vdW-DF2 predicts that TiTaMo2 intermetallic in F-43m, cubic has a density of states within about 0.2 eV of the Fermi energy of 1.104 states/eV per atom and an average band velocity magnitude at E_F of 5.134 10⁵ m/s.
mBEEF gives Mo6GaSb in Pm-3 a density of states within about 0.2 eV of the Fermi energy of 0.488 states/eV per atom.